Computed values

When an ordered monolayer of the carboxylic acid C12H24O2 (R-COOH → RCOO* + ½ H2, R = undecyl) on pristine (110) facet of W (molecules packed at 4.04 per nm², 2 to a cell) is calculated with BEEF-vdW on rev-vdW-DF2 geometries (remark: not checked against measurements), the monolayer formation energy per molecule from the uncoated substrate and the vapor (negative values favorable) is -2.55 eV and the Φ$_{bare}$ is 5.07 eV.
When an ordered monolayer of the silanetriol C6H8O3Si (O-H* + R-Si(OH)3 → O-Si(OH)2R* + H2O, R = phenyl) on α-quartz SiO2(0001) with 9.7 geminal silanols per nm² (4.87 molecules per nm², 2 per cell) is calculated with r2SCAN+rVV10 on rev-vdW-DF2 geometries (remark: not checked against measurements; the silanes aren't cross-linked; includes a rearrangement of the surface), the monolayer formation energy per molecule from the uncoated substrate and the vapor (negative values favorable) is -0.88 eV.
We ran optB88-vdW on rev-vdW-DF2 geometries on an ordered monolayer of the phosphonic acid C4H11O3P (R-PO(OH)2 → RPO3H* + ½ H2, R = butyl) on uncoated TiN(100) substrate (molecules packed at 3.74 per nm², 1 to a cell) (remark: not checked against measurements) and found that its monolayer formation energy per molecule from the uncoated substrate and the vapor (negative values favorable) is -3.62 eV.
When an ordered monolayer of the carboxylic acid C19H38O2 (R-COOH → RCOO* + H*, R = octadecyl, H* on a surface anion) on bare m-ZrO$_2$(-111) surface (molecules packed at 2.25 per nm², 1 to a cell) is calculated with r2SCAN+rVV10 on rev-vdW-DF2 geometries (remark: not checked against measurements), the monolayer formation energy per molecule from the uncoated substrate and the vapor (negative values favorable) is -4.00 eV.
We ran rev-vdW-DF2 on an ordered monolayer of the alkyne C14H26 (R-C≡CH → RCC* + ½ H2, R = dodecyl) on bare Cu(111) (5.21 molecules per nm², 2 per cell) (remark: not checked against measurements) and found that its monolayer formation energy per molecule from the uncoated substrate and the vapor (negative values favorable) is -1.60 eV, its area-normalised energy of reaction between the uncoated substrate and the vapour (negative when exothermic) is -8.3 eV/nm² and its Φ$_{bare}$ is 5.07 eV.
We ran rev-vdW-DF2 on an ordered monolayer of the sulfonic acid C4H10O3S (R-SO3H → RSO3* + ½ H2, R = butyl) on pristine (0001) facet of Co (molecules packed at 3.17 per nm², 1 to a cell) (remark: not checked against measurements) and found that its monolayer formation energy per molecule from the uncoated substrate and the vapor (negative values favorable) is -1.57 eV, its area-normalised energy of reaction between the uncoated substrate and the vapour (negative when exothermic) is -5.0 eV/nm² and its Φ$_{bare}$ is 5.23 eV.
We ran BEEF-vdW on rev-vdW-DF2 geometries on an ordered monolayer of the carboxylic acid C11H5F17O2 (R-COOH → RCOO* + H*, R = 1H,1H,2H,2H-perfluorodecyl, H* on a surface anion) on bare m-WO$_3$(001) surface (molecules packed at 1.84 per nm², 1 to a cell) (remark: not checked against measurements; protons moved, so the layer isn't quite the equation's product) and found that its monolayer formation energy per molecule from the uncoated substrate and the vapor (negative values favorable) is -1.64 eV.
We ran BEEF-vdW on rev-vdW-DF2 geometries on an ordered monolayer of the phosphonic acid C10H6F17O3P (R-PO(OH)2 → RPO3H* + H*, R = 1H,1H,2H,2H-perfluorodecyl, H* on a surface anion) on bare m-HfO$_2$(001) surface (molecules packed at 1.9 per nm², 1 to a cell) (remark: not checked against measurements; protons moved, so the layer isn't quite the equation's product; includes a rearrangement of the surface; the reference surface relaxed to a lower form) and found that its monolayer formation energy per molecule from the uncoated substrate and the vapor (negative values favorable) is -4.12 eV.
We ran rev-vdW-DF2 on an ordered monolayer of the thiol C4H10S (R-SH → RS* + ½ H2, R = butyl) on pristine (111) facet of Au (molecules packed at 4.58 per nm², 1 to a cell) (remark: not checked against measurements; without the metal adatoms that real thiolates bind; without the herringbone reconstruction) and found that its monolayer formation energy per molecule from the uncoated substrate and the vapor (negative values favorable) is -0.84 eV and its area-normalised energy of reaction between the uncoated substrate and the vapour (negative when exothermic) is -3.8 eV/nm².
We ran rev-vdW-DF2 on an ordered monolayer of the silanetriol C11H26O4Si (O-H* + R-Si(OH)3 → O-Si(OH)2R* + H2O, R = 11-hydroxyundecyl) on hydroxylated α-Al2O3(0001), with 15.3 bridging OH per nm² (5.11 molecules per nm², 1 per cell) (remark: not checked against measurements; the silanes aren't cross-linked) and found that its monolayer formation energy per molecule from the uncoated substrate and the vapor (negative values favorable) is -0.87 eV and its area-normalised energy of reaction between the uncoated substrate and the vapour (negative when exothermic) is -4.4 eV/nm².
We ran r2SCAN+rVV10 on rev-vdW-DF2 geometries on an ordered monolayer of the alkyne C6H10 (R-C≡CH → RCC* + ½ H2, R = butyl) on bare Ru(0001) (5.29 molecules per nm², 1 per cell) (remark: not checked against measurements) and found that its monolayer formation energy per molecule from the uncoated substrate and the vapor (negative values favorable) is -2.91 eV and its Φ$_{bare}$ is 5.16 eV.
When an ordered monolayer of the thiol C12H26S (R-SH → RS* + ½ H2, R = dodecyl) on pristine (110) facet of Ta (molecules packed at 3.72 per nm², 2 to a cell) is calculated with rev-vdW-DF2 (remark: not checked against measurements), the monolayer formation energy per molecule from the uncoated substrate and the vapor (negative values favorable) is -3.73 eV, the area-normalised energy of reaction between the uncoated substrate and the vapour (negative when exothermic) is -13.9 eV/nm² and the Φ$_{bare}$ is 5.06 eV.
We ran r2SCAN+rVV10 on rev-vdW-DF2 geometries on an ordered monolayer of the thiol C18H38S (R-SH → RS* + ½ H2, R = octadecyl) on pristine (111) facet of Pt (molecules packed at 4.28 per nm², 2 to a cell) (remark: not checked against measurements) and found that its monolayer formation energy per molecule from the uncoated substrate and the vapor (negative values favorable) is -3.20 eV and its Φ$_{bare}$ is 5.84 eV.
We ran rev-vdW-DF2 on an ordered monolayer of the alkyne C8H6 (Si-H* + R-C≡CH → Si-CH=CHR*, R = phenyl) on H/Si(111) (1 ML, on-top sites) (molecules packed at 3.91 per nm², 2 to a cell) (remark: not checked against measurements) and found that its monolayer formation energy per molecule from the uncoated substrate and the vapor (negative values favorable) is -2.47 eV and its area-normalised energy of reaction between the uncoated substrate and the vapour (negative when exothermic) is -9.7 eV/nm².
When an ordered monolayer of the carboxylic acid C12H24O3 (R-COOH → RCOO* + ½ H2, R = 11-hydroxyundecyl) on pristine (110) facet of Mo (molecules packed at 4.77 per nm², 1 to a cell) is calculated with BEEF-vdW on rev-vdW-DF2 geometries (remark: not checked against measurements; a carboxylate has bent over, and binds through its carbon too), the monolayer formation energy per molecule from the uncoated substrate and the vapor (negative values favorable) is -2.38 eV.
We ran BEEF-vdW on rev-vdW-DF2 geometries on an ordered monolayer of the thiol C18H38S (R-SH → RS* + H*, R = octadecyl, H* on a surface anion) on clean TiO$_2$ anatase (101) (molecules packed at 5.17 per nm², 2 to a cell) (remark: not checked against measurements; not every molecule is bonded to the surface; protons moved, so the layer isn't quite the equation's product) and found that its monolayer formation energy per molecule from the uncoated substrate and the vapor (negative values favorable) is -1.60 eV.